Simulation summary

We ran PET-OMat-S (machine-learned potential) on Sr2CdAsSb (space group Cmc2_1) and found that its bulk elastic modulus is 35 GPa.

We ran r²SCAN on Ti6CO2 (space group P-31m) and found that its bulk elastic modulus is 196 GPa.

When Nb2ZrTaW4Si4 (space group Amm2) is calculated with r²SCAN, the bulk elastic modulus is 234 GPa.

When La2Ru2Al2C (space group C2/m) is calculated with PET-OMat-S (machine-learned potential), the bulk elastic modulus is 81 GPa.

We ran PET-OMat-S (machine-learned potential) on Pr5P4S (space group Immm) and found that its bulk elastic modulus is 77 GPa.

When Mn5Au (space group Cmmm) is calculated with r²SCAN, the bulk elastic modulus is 88 GPa.

We ran HSEsol on Sc3Sn (space group Pm-3m) and found that its bulk elastic modulus is 74 GPa.

We ran MACE-MPA-0 (machine-learned potential) on NpSe2 (space group P4/nmm) and found that its bulk elastic modulus is 73 GPa.

We ran GGA-PBEsol on TiRhPtCu (space group Pmmm) and found that its bulk elastic modulus is 232 GPa.

We ran GGA-PBEsol on RbAlSbH (space group P6_3mc) and found that its bulk elastic modulus is 28 GPa.

When GeGaPSe (space group P3m1) is calculated with r2SCAN+D3(BJ), the bulk elastic modulus is 37 GPa.

When Zn2HfSiO6 (space group R3) is calculated with HSE (remark: doubtful: two programs disagree under PBEsol), the bulk elastic modulus is 228 GPa.